| Compound | Space group | System | Theory | Remark | Cell volume per atom [A^3/atom] |
|---|---|---|---|---|---|
| K2CaPbI6 | Fm-3m | - | MACE-MPA-0 (machine-learned potential) | - | 50.0 |
| Sn6GeSi5 | P3m1 | -0.75% biaxial strain in the (11-20) plane | PET-MAD-S 1.6+D3(BJ) (machine-learned potential) | - | 27.1 |
| BeGa2Te4 | I-4 | - | PET-OMat-S (machine-learned potential) | - | 29.5 |
| Mn2Fe3Pt2Ni3 | P4/mmm | - | PET-OMat-S (machine-learned potential) | not the ground state | 12.8 |
| WSSe | P3m1 | P3m1 atomic arrangement with 33% mixed pairs | rev-vdW-DF2 | - | 19.3 |
| Cu7Pb | Fm-3m | - | GFN1-xTB (tight binding) | - | 15.5 |
| W2Co3Ag3 | Amm2 | at 7.5 GPa | LDA | - | 13.2 |
| In4GaAsSb4 | Imm2 | -0.8% biaxial strain in the (001) plane | r²SCAN | - | 32.3 |
| Cu2PbSeS2 | Cc | - | PET-OMAD-S (machine-learned potential) | - | 21.6 |
| In2AgSb | Amm2 | - | r²SCAN | - | 28.6 |
| CsPbInCl6 | P312 | (0001) in-plane biaxial strain of -0.75% | r²SCAN | - | 37.0 |
| C22H15I2O6P | P1 | - | r²SCAN+D3(BJ) | - | 11.8 |